polar orthorhombic (Pca21) HfO2 with Y on 12.5% of the cation sites and compensating vacancies on 3.12% of the O sites, +2% biaxial strain relative to the polar phase's (001) plane, lowest-energy orientation for this phase, one Hf28Y4O62 SQS cell by r²SCAN+rVV10 -> mean Bader charge of Y 2.25 e, mean Bader charge of Hf 2.72 e, mean Bader charge of O -1.38 e
isolated Sb adatom at the A-type step (square microfacet) of Cu(111) by transition-state theory on RPBE with r²SCAN+rVV10's prefactor (remark: the same calculation in r2SCAN+rVV10 missed its lab check on barriers; only a scale, as the barrier is under 3 kT) -> rate per path of hopping on the terrace (25 °C) 2.6e+11 s⁻¹, rate per path of hopping on the terrace (100 °C) 3.7e+11 s⁻¹, rate per path of hopping on the terrace (250 °C) 5.7e+11 s⁻¹, rate per path of hopping on the terrace (400 °C) 7.3e+11 s⁻¹
reaction Si3H8* → SiH3SiH2* + SiH3* on Ni/Si-terminated NiSi(111) precovered with 1.9 dmap per nm², 1.54 nm² cell, dmap: 1-dimethylamino-2-propoxide by optB88-vdW//rev-vdW-DF2 (remark: the same calculation in rev-vdW-DF2 missed its lab check on clean surfaces' barriers; the layer has a lower arrangement that the search missed; getting through the layer probably has a higher barrier; only an estimate, as no saddle converged; the clean surface's cell may differ in width) -> energy of the transition state less that on the clean surface, both relative to the gas -0.20 eV
monoclinic Ga2O3, point defect S(O), O site surrounded by 3 Ga atoms averaging 1.91 Å away, m_tot(q = +3) = 1 μB, m_tot(q = +2) = 0 μB by HISS (remark: one charge is never the lowest (negative U); such values missed their lab check) -> emission width at 0 K (electron capture at charge +3) 0.55 eV
halite-structure MgO with 2 Ti plus 4 Li on the Mg sublattice, 16 formula units per cell, most stable configuration found, cell and ions fully relaxed, C2/m symmetry by DD-PBE0 on r²SCAN+rVV10 geometries (remark: not checked against measurements) -> theoretical band gap 5.9 eV
amorphous Ga-Zn mixed oxide with a molar Ga-to-Zn ratio of 1:1, Ga atom (bonded to 5 O at 1.81 to 2.07 Å), sample 4, generated by quenching, no defect introduced by LAK on r²SCAN geometries (remark: such values missed their lab check; a learned potential made the glass) -> quadrupole coupling C_Q of ⁷¹Ga -17.4 MHz
near-interface N_O in an a-HfO2/a-SiO2 stack, 1.3 Å into the amorphous HfO2 from interface 1, at a site bonded to 3 Hf, Fermi level at the VBM of amorphous HfO2, against N2 molecules and O2 molecules by HSE06 (remark: one site in one model; includes a wider rearrangement of the stack; not checked against measurements) -> formation energy (charge +2) 0.78 eV
step 1,3-cyclohexadiene* → cyclo[CH2CHCHCHCHCH]* + H* on Ir(111) bearing a precoverage of 6.8 Cl atoms per nm², 1.03 nm² cell, chd: 1,3-cyclohexadiene by rev-vdW-DF2 (remark: the barrier may be too high, as the path starts above the reactants' lowest state; the layer rearranges into a higher form than its reference, and a lower one may exist) -> C-H distance in the transition state (breaking bond) 1.48 Å, magnitude of the transition state's imaginary frequency (rigid slab) 700 cm-1, net Bader charge on the adsorbate in the transition state 0.20 e, zero-point correction to the forward barrier -0.13 eV
clean Pt(111) surface, C atom (in CH3; bonded to 3 H, and to Pt of the surface; one of 2 alike) of reacted GaMe3 (split into CH3Ga (on Pt) and 2 × CH3 (on Pt)), areal coverage of 0.94 per square nanometer by r²SCAN on r²SCAN+rVV10 geometries (remark: other products may be lower) -> Bader charge of C (ground state) -0.10 e, Bader charge of C (with the core hole, counting its charge) -1.06 e, adsorbate's gain of Bader electrons with the core hole (which overstates the charge transfer) 0.78, range of the initial-state C 1s shifts over the like atoms (highest less lowest) 0.06 eV
initially clean bixbyite Y2O3(111) with 1.5 O atoms per nm² each replaced by 2 Br, 1.94 nm² surface cell by r²SCAN+rVV10 -> mean Bader charge (added Br bonded to 3 Y) -0.76 e, mean Br-Y bond length (added Br bonded to 3 Y) 2.984 Å
θ-Al2O3 (C2/m), Fe(i) diffusion, path: the lowest for long-range travel along one line, charge +3 by r2SCAN (remark: a rival form or path lies close; not checked against measurements) -> migration volume (positive if pressure raises the barrier) -1.2 Å³
amorphous indium gallium zinc oxide with an atomic ratio of In:Ga:Zn = 2:1:3, O atom (bonded to 4 In and 1 Zn at 2.10 to 2.53 Å), sample 7, generated by quenching, no defect introduced by LAK on r²SCAN geometries (remark: such values missed their lab check; a learned potential made the glass) -> quadrupole coupling C_Q of ¹⁷O -0.69 MHz